First-principles data

When CsAuPo (Pmma, No. 51) is calculated with r2SCAN+rVV10, the magnitude of CQ(Au) is 510 MHz and the highest pure quadrupole resonance frequency of gold is 266 MHz.
We ran r²SCAN on LaMg₈Ir₄ (I4/mmm, No. 139) and found that its magnitude of CQ(Ir) is 817 MHz and its highest pure quadrupole resonance frequency of iridium is 409 MHz.
When GeIrS₃ (P2₁/m, No. 11) is calculated with r2SCAN+rVV10, the magnitude of CQ(Ir) is 185 MHz and the highest pure quadrupole resonance frequency of iridium is 98.4 MHz.
When BaIrIn₄ (Pmma, No. 51) is calculated with r²SCAN, the magnitude of CQ(Ir) is 40.0 MHz and the highest pure quadrupole resonance frequency of iridium is 22.3 MHz.